Computed values

Q: What does DFT (r2SCAN) give for ScMnCoGe2 (No. 119)?
A: The R(450 nm) is 44 %, the R(550 nm) is 47 %, the R(633 nm) is 50 % and the R(650 nm) is 51 %.